First-principles data

Formula, System, Method, Remark, Result
Si-O bond cleavage in Si(C(CH3)3)(OH)2-OSiH3 by HF in aqueous solution (low-k film or silane monolayer cluster model), "3 additional explicit water molecules, 1 M etchant, associative mechanism", PBE0-D3(BJ)/SMD//B3LYP-D4, this method missed its lab check, "Gibbs energy of the reactant complex relative to the separated reactants (25 °C) 14.9 kJ/mol; Gibbs energy of the first transition state relative to the separated reactants (Si-F forms and H transfer, 25 °C) 81.1 kJ/mol; Gibbs energy of the first intermediate relative to the separated reactants (adduct, 25 °C) 73.9 kJ/mol; Gibbs energy of the second intermediate relative to the separated reactants (adduct, 25 °C) 64.5 kJ/mol; Gibbs energy of the product complex relative to the separated reactants (25 °C) 6.3 kJ/mol"
aqueous cleavage of the Si-C bond of Si(OH)2F-CH2SiH3 (a cluster model of SiC or SiCO) by water (helped by ethylenediamine), "3 additional explicit water molecules, 1 M etchant, associative mechanism", PBE0-D3(BJ)/SMD//B3LYP-D4, this method missed its lab check, "Gibbs energy of the reactant complex relative to the separated reactants (25 °C) -6.7 kJ/mol; Gibbs energy of the first transition state relative to the separated reactants (Si-O forms and 2 H transfers, 25 °C) 36.6 kJ/mol; Gibbs energy of the intermediate relative to the separated reactants (adduct, 25 °C) 29.9 kJ/mol; Gibbs energy of the second transition state relative to the separated reactants (Si-C breaks and 2 H transfers, 25 °C) 112.6 kJ/mol; Gibbs energy of the product complex relative to the separated reactants (25 °C) -82.8 kJ/mol"
Si–O scission in Si(OH)2F-OH(aq) by H3PO4 + H3O⁺, "associative mechanism, 3 additional explicit waters, preformed etchant complex at 1 mol/L", ωB97M-V/C-PCM//B3LYP-D4, this method missed its lab check, "Gibbs energy of the reactant complex relative to the separated reactants (25 °C) 26.7 kJ/mol; Gibbs energy of the first transition state relative to the separated reactants (Si-O forms, 25 °C) 57.9 kJ/mol; Gibbs energy of the first intermediate relative to the separated reactants (adduct, 25 °C) 40.3 kJ/mol; Gibbs energy of the second transition state relative to the separated reactants (H transfer, 25 °C) 52.3 kJ/mol; Gibbs energy of the second intermediate relative to the separated reactants (adduct, 25 °C) 32.6 kJ/mol; Gibbs energy of the third intermediate relative to the separated reactants (adduct, 25 °C) 26.3 kJ/mol"
"oxidation of the Si-H bond of Si(OSiH3)2(SiH3)-H by ClO⁻ in aqueous solution, Si(OSiH3)2(SiH3)-H modelling native SiOx on Si", "3 extra explicit H2O, [etchant] = 1 M, multistep oxidation pathway", ωB97M-V/C-PCM//B3LYP-D4, this method missed its lab check, "Gibbs energy of the reactant complex relative to the separated reactants (25 °C) 32.0 kJ/mol; Gibbs energy of the intermediate relative to the separated reactants (adduct, 25 °C) 14.7 kJ/mol; Gibbs energy of the second transition state relative to the separated reactants (H-O forms, Si-H breaks and O-Cl breaks, 25 °C) 65.5 kJ/mol; Gibbs energy of the product complex relative to the separated reactants (25 °C) -412.3 kJ/mol"
Ga–N bond oxidation in GaCl2(H2O)-NH2 (GaN cluster model) by aqueous Br2, "3 extra explicit H2O, [etchant] = 1 M, multistep oxidation pathway", r2SCAN-D4/SMD//B3LYP-D4, this method missed its lab check; includes the metal's uptake of water; the metal may hold too few waters, "Gibbs energy of the reactant complex relative to the separated reactants (25 °C) 23.7 kJ/mol; Gibbs energy of the first intermediate relative to the separated reactants (with the bond whole and no new group other than water on the metal, 25 °C) 16.8 kJ/mol; Gibbs energy of the second intermediate relative to the separated reactants (with the bond whole and no new group other than water on the metal after the oxidant has split, 25 °C) 28.3 kJ/mol; Gibbs energy of the third transition state relative to the separated reactants (Ga-Br forms, 25 °C) 52.0 kJ/mol; Gibbs energy of the third intermediate relative to the separated reactants (with the bond whole and a new group other than water on the metal after the oxidant has split, 25 °C) 31.4 kJ/mol; Gibbs energy of the product complex relative to the separated reactants (25 °C) 23.5 kJ/mol"
two-HF pathway for Si–N cleavage in the Si(CH3)3-NHSiH3 model of SiCN in aqueous solution, "associative mechanism, 3 additional explicit waters, preformed etchant complex at 1 mol/L", r2SCAN-D4/SMD//B3LYP-D4, this method missed its lab check, "Gibbs energy of the reactant complex relative to the separated reactants (25 °C) 12.5 kJ/mol; Gibbs energy of the first transition state relative to the separated reactants (Si-F forms and H transfer, 25 °C) 37.0 kJ/mol; Gibbs energy of the intermediate relative to the separated reactants (adduct, 25 °C) 18.5 kJ/mol; Gibbs energy of the product complex relative to the separated reactants (25 °C) -36.7 kJ/mol"
oxidative attack of H2SO5 on the Si–Si bond of Si(SiH3)3–SiH3 (a cluster representing silicon) in water, "+3 explicit H2O, [preassociated etchant] = 1 M, one-step oxidation", LC-ωPBE-D3(BJ)/SMD//B3LYP-D4, this method missed its lab check, "Gibbs energy of the reactant complex relative to the separated reactants (25 °C) 33.0 kJ/mol; Gibbs energy of the transition state relative to the separated reactants (2 Si-O bonds form, Si-Si breaks, O-O breaks and 2 H transfers, 25 °C) 146.7 kJ/mol; Gibbs energy of the product complex relative to the separated reactants (25 °C) -446.4 kJ/mol"
the aqueous oxidation of the Ge-Si bond of Ge(SiH3)2(OH)-SiH3 (a cluster model of SiGe) by H2SO5, "3 further explicit waters, etchant at 1 mol/L, its parts already together, one-step oxidation", PBE0-D3(BJ)/SMD//B3LYP-D4, this method missed its lab check, "Gibbs energy of the reactant complex relative to the separated reactants (25 °C) 8.7 kJ/mol; Gibbs energy of the transition state relative to the separated reactants (Ge-O forms, Si-O forms, Ge-Si breaks, O-O breaks and 2 H transfers, 25 °C) 67.5 kJ/mol; Gibbs energy of the product complex relative to the separated reactants (25 °C) -424.4 kJ/mol"
the aqueous cleavage of the Si-Si bond of SiH2(SiH3)-SiH3 (a cluster model of silicon) by water, "1 further explicit water, in pure water, direct path with no adduct", PBE0-D3(BJ)/SMD//B3LYP-D4, this method missed its lab check, "Gibbs energy of the reactant complex relative to the separated reactants (25 °C) 18.8 kJ/mol; Gibbs energy of the transition state relative to the separated reactants (Si-O forms, Si-Si breaks and H transfer, 25 °C) 156.1 kJ/mol; Gibbs energy of the product complex relative to the separated reactants (25 °C) -25.0 kJ/mol"
HF2⁻-induced Si-O bond cleavage of the Si(CH2OH)(OH)2-OSiH3 cluster (low-k film or silane monolayer model) in aqueous solution, "3 additional explicit water molecules, 1 M etchant, associative mechanism", PBE0-D3(BJ)/SMD//B3LYP-D4, this method missed its lab check, "Gibbs energy of the reactant complex relative to the separated reactants (25 °C) 5.4 kJ/mol; Gibbs energy of the first transition state relative to the separated reactants (Si-F forms, 25 °C) 41.2 kJ/mol; Gibbs energy of the intermediate relative to the separated reactants (adduct, 25 °C) 29.1 kJ/mol; Gibbs energy of the second transition state relative to the separated reactants (Si-O breaks and H transfer, 25 °C) 45.7 kJ/mol; Gibbs energy of the product complex relative to the separated reactants (25 °C) 10.3 kJ/mol"
aqueous Si-Br hydrolysis on post-halogen-etch Si (Si(SiH3)3-Br cluster) with H3O⁺ as the acid, "6 additional explicit water molecules, 1 M etchant, associative mechanism", PBE0-D3(BJ)/SMD//B3LYP-D4, "this method missed its lab check; probably too high, as the hydronium must stay beside the bond", "Gibbs energy of the reactant complex relative to the separated reactants (25 °C) 37.1 kJ/mol; Gibbs energy of the first transition state relative to the separated reactants (Si-O forms and 2 H transfers, 25 °C) 36.0 kJ/mol; Gibbs energy of the intermediate relative to the separated reactants (adduct, 25 °C) 32.3 kJ/mol; Gibbs energy of the second transition state relative to the separated reactants (Si-Br breaks and H transfer, 25 °C) 39.9 kJ/mol; Gibbs energy of the product complex relative to the separated reactants (25 °C) 17.6 kJ/mol"
the aqueous cleavage of the Si-O bond of Si(OH)3-OSi(OH)2F (a cluster model of SiO2) by H3PO4, "3 further explicit waters, etchant at 1 mol/L, associative path", ωB97M-V/SMD//B3LYP-D4, this method missed its lab check, "Gibbs energy of the reactant complex relative to the separated reactants (25 °C) 6.3 kJ/mol; Gibbs energy of the first transition state relative to the separated reactants (Si-O forms and 2 H transfers, 25 °C) 65.1 kJ/mol; Gibbs energy of the first intermediate relative to the separated reactants (adduct, 25 °C) 34.1 kJ/mol; Gibbs energy of the second intermediate relative to the separated reactants (adduct, 25 °C) 55.2 kJ/mol; Gibbs energy of the third transition state relative to the separated reactants (Si-O breaks and H transfer, 25 °C) 72.0 kJ/mol; Gibbs energy of the product complex relative to the separated reactants (25 °C) 18.8 kJ/mol"
Zr–O bond cleavage by HCl in the zirconium silicate cluster model ZrF3-OSi(OH)3 in aqueous solution, "3 more waters included explicitly, 1 mol dm⁻³ etchant with its components already associated, metal first takes up the new ligand", PBE0-D3(BJ)/SMD//B3LYP-D4, "this method missed its lab check; includes the metal's uptake of water; the metal may hold too few waters; forms with a further bridge, which can be much lower, were left out", "Gibbs energy of the reactant complex relative to the separated reactants (25 °C) -56.0 kJ/mol; Gibbs energy of the first transition state relative to the separated reactants (Zr-Cl forms, 25 °C) -11.0 kJ/mol; Gibbs energy of the first intermediate relative to the separated reactants (with the bond whole and a new group other than water on the metal, 25 °C) -44.0 kJ/mol; Gibbs energy of the second intermediate relative to the separated reactants (with the bond whole and a new group other than water on the metal, 25 °C) -50.9 kJ/mol; Gibbs energy of the third transition state relative to the separated reactants (Zr-O breaks, 25 °C) -18.5 kJ/mol; Gibbs energy of the product complex relative to the separated reactants (25 °C) -53.4 kJ/mol"
wet step in which aqueous OH⁻ breaks the Sn-O bond of Sn(OH)3-OSn(OH)2CH3 (tin-oxo resist cluster model), "3 additional explicit water molecules, 1 M etchant, hydrolysis", PBE0-D3(BJ)/SMD//B3LYP-D4, "this method missed its lab check; includes the metal's uptake of water; the metal may hold too few waters; forms with a further bridge, which can be much lower, were left out", "Gibbs energy of the reactant complex relative to the separated reactants (25 °C) -80.0 kJ/mol; Gibbs energy of the transition state relative to the separated reactants (Sn-O breaks, 25 °C) -47.1 kJ/mol; Gibbs energy of the product complex relative to the separated reactants (25 °C) -61.8 kJ/mol"
Al-O bond breaking by HCl(aq) in Al2O3 modeled as an AlF2(H2O)-OAl(OH)2(H2O) cluster, "3 more waters included explicitly, 1 mol dm⁻³ etchant with its components already associated, metal first takes up the new ligand", LC-ωPBE-D3(BJ)/SMD//B3LYP-D4, "this method missed its lab check; includes the metal's uptake of water; the metal may hold too few waters; forms with a further bridge, which can be much lower, were left out", "Gibbs energy of the reactant complex relative to the separated reactants (25 °C) -51.6 kJ/mol; Gibbs energy of the first transition state relative to the separated reactants (Al-Cl forms, 25 °C) -25.2 kJ/mol; Gibbs energy of the intermediate relative to the separated reactants (with the bond whole and a new group other than water on the metal, 25 °C) -39.5 kJ/mol; Gibbs energy of the product complex relative to the separated reactants (25 °C) -29.1 kJ/mol"
aqueous cleavage of the Si-C bond of Si(OH)F2-CH2SiH3 (a cluster model of SiC or SiCO) by water (helped by NH3), "3 additional explicit water molecules, 1 M etchant, associative mechanism", r2SCAN-D4/SMD//B3LYP-D4, this method missed its lab check, "Gibbs energy of the reactant complex relative to the separated reactants (25 °C) -8.3 kJ/mol; Gibbs energy of the first transition state relative to the separated reactants (Si-O forms and H transfer, 25 °C) 34.6 kJ/mol; Gibbs energy of the intermediate relative to the separated reactants (adduct, 25 °C) -9.0 kJ/mol; Gibbs energy of the second transition state relative to the separated reactants (Si-C breaks and H transfer, 25 °C) 118.2 kJ/mol; Gibbs energy of the product complex relative to the separated reactants (25 °C) -99.0 kJ/mol"